Computed values

Crystal, Space group, System, Theory, Separation of the cadmium–selenium neighbours most extended by the load when sheared to 17.5% strain [Å], Separation of the cadmium–selenium neighbours most extended by the load when sheared to 21% strain [Å], Separation of the cadmium–selenium neighbours most extended by the load when sheared to 24.5% strain [Å], Separation of the cadmium–selenium neighbours most extended by the load when sheared to 28% strain [Å], Separation of the cadmium–selenium neighbours most extended by the load when sheared to 31.5% strain [Å], Separation of the cadmium–selenium neighbours most extended by the load when sheared to 35% strain [Å]
CdSe, "P6_3mc, #186", "wurtzite structure, in shear on (0001) along [1-100], other stresses relaxed", r2SCAN, 2.688, 2.704, 2.726, 2.756, 2.801, 2.897